First-principles data

| compound | symmetry | case | method | remark | hole mass (harmonic mean over directions) [m_e] |
|---|---|---|---|---|---|
| B2O3 | #167 | (0001) in-plane biaxial strain of +1% | r2SCAN | doubtful | 1.915 |